Calculated properties

ScAgSe2 (P2_12_12_1), (100) facet, film thickness 4.0 Å by HSE06 => CBM depth below vacuum 3.61 eV
La2NiSn4 (Amm2), (010) facet, film thickness 11.3 Å by PBEsol => work function Φ 3.74 eV
CsAsH2 (Cm), (010) facet, film thickness 14.8 Å by PBEsol => ionization potential 3.42 eV
Ta4AlC3 (P63/mmc) by LDA+SOC => mean density of states in a window of roughly ±0.4 eV centred on EF 0.304 states/eV per atom
MgCdZn5O7 (R3m), point defect Cd_Zn[0] (site 1 of 5), 42-site supercell, all Δμ = 0 relative to the elemental phases by r2SCAN+D3(BJ)-ATM => defect formation enthalpy ΔHf 1.09 eV
MgScRhPd (F-43m) by r2SCAN+SOC => mean density of states in a window of roughly ±0.2 eV centred on EF 0.471 states/eV per atom, Fermi velocity averaged over the Fermi surface 4.087 10⁵ m/s
Pd3In (Pm-3m), point defect Cd_Pd, sublattice concentration 1/24 by BEEF-vdW => mean density of states in a window of roughly ±0.4 eV centred on EF 0.615 states/eV per atom
InGaAl4P6 (P3m1) by r2SCAN+rVV10 => calculated largest spacing between adjacent energy levels near the Fermi level 1.382 eV, calculated E_gap (HOMO-LUMO) 1.382 eV